Formula & Space group & Case & Method & Remark & Result \\
\hline
monoclinic HfO2 & P21/c & N on O's site next to Si on Hf's site, charge 0, spin 1/2, on the O site with 4 Hf at a mean 2.20 Å, about C1 symmetry, nucleus: O with 3 Hf at 2.03 to 2.11 Å, 2.62 Å from the atom with the most spin & PBEsol on HSE06 geometries & this charge is never the stable one & isotropic ¹⁷O hyperfine coupling a -3.68 MHz; axial ¹⁷O hyperfine coupling b (A∥ = a + 2b) -2.62 MHz; quadrupole coupling eQVzz/h of ¹⁷O -1.19 MHz; net spin on the atom (in its Voronoi cell) 0.015 electrons \\
CH2F2/α-Al2O3(0001) (clean surface) & - & coverage 0.73 per nm², intact & HSE06-D3//r²SCAN+rVV10 & not checked against measurements & adsorption energy (negative if bound) -0.87 eV \\
first transition state in the aqueous cleavage of the Ge-O bond of Ge(OH)2F-OSiH3 (a cluster model of SiGe's oxide) by water & - & 3 further explicit waters, in pure water, associative path; at this point: Ge-O forms & ωB97M-V/SMD//B3LYP-D4 & - & Ge-O Wiberg bond order (bond to the leaving group) 0.76; intrinsic atomic orbital charge on the central Ge 1.84 e; intrinsic atomic orbital charge on the leaving O -0.97 e; Ge-O Wiberg bond order (forming bond) 0.03 \\
a-InGaZnO4 cooled at a rate of 270 × 10¹² K/s & - & O atom (bonded to 1 In, 1 Ga and 1 Zn; 3.41 Å from the defect) at interstitial H (charge +1; as a hydroxyl; nearest metals Ga at 2.4 Å, Zn at 2.4 Å, Zn at 2.6 Å, Zn at 2.9 Å and Zn at 3.2 Å) & LAK on r²SCAN geometries & such values missed their lab check; a learned potential made the glass & quadrupole coupling C_Q of ¹⁷O 4.26 MHz \\
the gas-phase dissociative ionization e⁻ + [CuH]2 → CuH⁺ + CuH + 2 e⁻ & - & - & B2GP-PLYP-D3(BJ)//ωB97X-D3(BJ) & not checked against measurements & thermochemical threshold energy at 0 K 11.36 eV \\
a-SiO2 with 4.1 surface OH sites per nm² & - & band of the Si-O stretch of OH bonded to Si (mixed with the bend of OH bonded to Si; motion of the slab's own bonds; the higher in wavenumber of 2 such; one mode per cell) at the reacting site after the step O-H* + O-HfCl3* → (O)2HfCl2* + HCl (earlier: HfCl4 binds at O-H and loses Cl as HCl), 1.5 nm² cell & r²SCAN+rVV10 & such values missed their lab check in r2SCAN+rVV10; one small patch, and a learned potential made the glass; the product may have lower forms & harmonic wavenumber 1024 cm-1 \\
amorphous In-Ga-Zn oxide (In:Ga:Zn = 1:3:2) & - & O atom (bonded to 1 In and 2 Ga; to 2 In and 2 Ga without the defect; 2.59 Å from the defect) at an O vacancy holding one H (charge -1; as H on metal; the missing O was bonded to 2 In, 1 Ga and 1 Zn; nearest metals In at 2.0 Å, In at 2.2 Å, Ga at 2.2 Å, Zn at 2.3 Å and Ga at 3.5 Å) & r²SCAN & such values missed their lab check; a learned potential made the glass; metals trap two of the electrons, and in HSE06 such forms are almost never as stable as charge +1 & quadrupole coupling C_Q of ¹⁷O 5.71 MHz; field-gradient asymmetry η 0.06 \\
the reaction CH2CHNH2* → CH2CHNH* + H* on Al/Ni-terminated NiAl(110) & - & - & rev-vdW-DF2 & this method missed its lab check & activation barrier from the adsorbed reactant 0.86 eV; energy of the transition state relative to the gas-phase reactant 0.00 eV \\
diamond cubic Si & - & Hf at an interstitial site (Hf_i), charge +2, spin 1, about C3v symmetry, nucleus: Hf with 10 Si at 2.52 to 2.85 Å, part of the defect and with the most spin & PBEsol on HSE06 geometries & the ground state is unsure & net spin on the atom (in its Voronoi cell) 0.359 electrons \\
single Pt adatom on the Ni(110) surface & - & - & transition-state theory on RPBE & the same calculation in r2SCAN+rVV10 missed its lab check on barriers & rate per path of hopping in the easiest direction (25 °C) 2900 s⁻¹; rate per path of hopping in the easiest direction (100 °C) 160000 s⁻¹; rate per path of hopping in the easiest direction (250 °C) 1.6e+07 s⁻¹; rate per path of hopping in the easiest direction (400 °C) 2e+08 s⁻¹ \\
Ge in place of one Al atom 2.1 Å below the Al/Co-terminated CoAl(110) surface & - & - & rev-vdW-DF2 & - & height of Ge above the clean surface's top atoms -2.12 Å; displacement of Ge from the lattice site 0.00 Å; distance from Ge to the nearest Co 2.34 Å; Bader charge of Ge 0.01 e; largest displacement of a host atom 0.08 Å \\
free-standing (100) slab of antipolar orthorhombic (Pbca) ZrO2 with 2 cation layers & - & indexed on a 10.1 × 5.3 × 5.1 Å cell, bare & one-shot HSE06 on r²SCAN+rVV10 orbitals and geometries & not checked against measurements; the k-mesh can miss a band edge & electron affinity (from the bulk band edge, mean of both faces) 2.48 eV \\
wurtzite GaN with Ca on 4.17% of the cation sites and Zr on 4.17% of the cation sites & - & stress-free, one quasi-random Ga44Ca2Zr2N48 cell, uniform polarization reversal through the layered hexagonal structure & r²SCAN+rVV10 & not checked against measurements & switching barrier 410.1 meV per formula unit; energy of the reversed state relative to the start, with the dopants left in place 3.8 meV per formula unit; spontaneous polarization (half the charge switched along c) 129.1 μC/cm² \\
SiHCH3(ads) on PtSi(011) (b < a < c setting) with outermost Si layer & - & - & rev-vdW-DF2 & this method missed its lab check & formation energy (against CH4(g), SiH4(g) and H2(g)) -0.38 eV \\
Al3Ni2 & P-3m1, No. 164 & (11-21) surface, outer planes as cut: Al/Ni/Al/Al at depths of 0.0/0.3/0.7/1.2 Å, axes: 4.0 × 4.0 × 4.9 Å & rev-vdW-DF2 & not checked against measurements & work function 4.52 eV \\
an isolated pair of neutral Ne and Al atoms & - & lowest electronic state found, relative to the separate atoms & scalar-relativistic MP2 & not checked against measurements & interaction energy (2.6 Å apart) 0.151 eV; interaction energy (2.8 Å apart) 0.077 eV; interaction energy (3 Å apart) 0.035 eV \\
SiO2 on (001)-oriented Si (structure model 2) & - & Si dangling bond (backed by three Si, a model of the Pb1 centre) near the interface, 1.1 Å into the Si from interface 2 & HSE06 & one site in one model; shallow levels aren't counted & stable charge with the Fermi level at the VBM of Si 1 e; stable charge with the Fermi level at the CBM of Si -1 e \\
the aqueous cleavage of the Si-O bond of Si(OH)3-OSi(OH)3 (a cluster model of SiO2) by two HF & - & 3 further explicit waters, etchant at 1 mol/L, its parts already together, associative path & r²SCAN-D4/SMD//B3LYP-D4 & this method missed its lab check & Gibbs energy of the reactant complex relative to the separated reactants (25 °C) 7.9 kJ/mol; Gibbs energy of the first transition state relative to the separated reactants (Si-F forms, 25 °C) 42.7 kJ/mol; Gibbs energy of the intermediate relative to the separated reactants (adduct, 25 °C) 24.9 kJ/mol; Gibbs energy of the second transition state relative to the separated reactants (Si-O breaks and 2 H transfers, 25 °C) 34.9 kJ/mol; Gibbs energy of the product complex relative to the separated reactants (25 °C) -0.1 kJ/mol \\
gaseous V(NH2)2 & - & name: diamidovanadium & binary-encounter-Bethe (BEB) theory on Hartree-Fock orbitals with an ωB97M-V threshold & not checked against measurements; Hartree-Fock's electronic state may differ from DFT's & total electron-impact ionization cross section at 8 eV 0.0613 Å²; total electron-impact ionization cross section at 10 eV 0.267 Å²; total electron-impact ionization cross section at 12 eV 0.905 Å²; total electron-impact ionization cross section at 15 eV 2.00 Å²; total electron-impact ionization cross section at 20 eV 3.97 Å²; total electron-impact ionization cross section at 30 eV 6.58 Å² \\
gaseous GaCl(OH2) & - & name: aquachlorogallium & binary-encounter-Bethe (BEB) theory on Hartree-Fock orbitals with an ωB97M-V threshold & not checked against measurements & peak total electron-impact ionization cross section 8.77 Å²; electron energy at the peak of the ionization cross section 72 eV \\
Ti substituting for Al at the Σ3 (112)[1-10] symmetric tilt grain boundary in CsCl-type IrAl & - & one solute atom per 0.88 nm² & r²SCAN & not checked against measurements & Rice-Wang change in the work of separation per solute atom (negative if embrittling) (solute left where the cleavage finds it) 0.39 eV; change in the work of separation per area (solute left where the cleavage finds it) 0.07 J/m²; free-surface segregation energy from a substitutional site in bulk IrAl (negative if bound) (solute left where the cleavage finds it) 0.09 eV \\
As replacing N at the 180° (10-10) DW in wurtzite-phase AlN & - & the zigzag inversion boundary IDB*, charge 0, one defect per 93 Å² of wall & r²SCAN on r²SCAN+rVV10 geometries & not checked against measurements & binding energy to the wall (positive if they attract) 0.038 eV; size of its energy difference between the two domains 0.000 eV \\
*CH3C(O)2CHC(CH2)O → *CH3C(O)2CC(CH2)O + *H over Rh(211) & - & - & rev-vdW-DF2 & this method missed its lab check & activation barrier from the adsorbed reactant 0.77 eV \\
model native oxide of Cu: Cu2O(100), bridging OH coverage 5.6 per nm² & - & reaction O-H* + Mo(C6H6)2 → O-Mo(C6H6)(C6H6·H)*, 1.43 nm² cell & r²SCAN+rVV10 & this method missed its lab check on barriers; a lower path may exist; a structure isn't fully relaxed & transition-state energy (relative to the separated reactants) 0.48 eV \\
dissociation of adsorbed SiH2OC(CH3)(CHC(CH3)(O)) into acac* and SiH2* on Ru(10-15) & - & acac: acetylacetonate & RPBE//rev-vdW-DF2 & not checked against measurements & reaction energy (each species adsorbed separately) -0.55 eV \\
Ga-Zn-O in the amorphous phase (Ga:Zn at. ratio 1:1) & - & O atom (neighbours Ga at 1.85 Å (which has 4 O), Ga at 1.85 Å (3 O), Zn at 2.04 Å (4 O); 2.52 Å from the defect) at an O vacancy (charge +1; the missing O was bonded to 2 Ga and 2 Zn; nearest metals Ga at 1.7 Å, Zn at 2.0 Å, Ga at 2.5 Å, Zn at 2.7 Å and Zn at 2.9 Å) & r²SCAN & not checked against measurements; a learned potential made the glass; this form is never the stable one in HSE06 & isotropic ¹⁷O hyperfine coupling -85.0 MHz; principal ¹⁷O hyperfine value (smallest in size) -73.0 MHz; principal ¹⁷O hyperfine value (middle in size) -74.0 MHz; principal ¹⁷O hyperfine value (largest in size) -108 MHz \\
BaZn2Sn2 & P4/nmm & r2SCAN structure & HSE06 & - & product ρλ of resistivity and mean free path (constant mean free path, along a) 17.4 ×10⁻¹⁶ Ω m²; product ρλ of resistivity and mean free path (constant mean free path, along c) 135 ×10⁻¹⁶ Ω m²; product ρλ of resistivity and mean free path (constant mean free path, from the conductivity's mean over directions) 24.6 ×10⁻¹⁶ Ω m² \\
gaseous RuF2Cl & - & name: chlorodifluororuthenium & ωB97X-D3(BJ) & - & Ru-F distance (center to ligand) 1.842 Å; Ru-Cl distance 2.210 Å; Cl-Ru-F angle 99 degrees; F-Ru-F angle 161 degrees \\
AlN(0001), with NH2 on three in four of the top Al atoms and NH3 on the rest & - & reaction N-H* + Hf(OtBu)4 → N-Hf(OtBu)3* + tBuOH (Hf(OtBu)4 = tetrakis(tert-butoxo)hafnium), 1.00 nm² cell & HSE06-D3(BJ)//r²SCAN+rVV10 & not checked against measurements; the polar slab has an unscreened field & reaction energy (from the separated reactants to the adsorbed products) 0.01 eV; reaction energy (from the separated reactants to the separated products) 0.21 eV; reaction energy (from the separated reactants to the separated products, with the surface annealed) -1.36 eV; desorption energy of the gaseous product 0.20 eV \\
ZnS & P63mc, No. 186 & I1 stacking fault on (0001) & HSE06 on r²SCAN geometries & - & step in an electron's potential energy across the fault (going towards the cation face) -0.014 eV \\
one Ir atom on free-standing monolayer 1H-MoS2 with a 21.8° tilt boundary of pentagons and heptagons, with Mo-Mo bonds & - & at its deepest site & r²SCAN+rVV10 & - & distance from the sheet's mid-plane 1.10 Å; Bader charge of Ir -0.23 e; Hirshfeld moment of Ir 0.00 μB; net spin moment 1 μB; shortest Ir-S distance 2.35 Å; shortest Ir-Mo distance 2.46 Å \\
antipolar orthorhombic (Pbca) ZrO2 with Ce on 6.25% of the cation sites & - & clamped to the polar phase's (001) plane at 0% biaxial strain, in its own lowest orientation, one quasi-random Zr30Ce2O64 cell & HSE06 on r²SCAN+rVV10 geometries & not checked against measurements & calculated band gap (counting any defect levels) 4.14 eV \\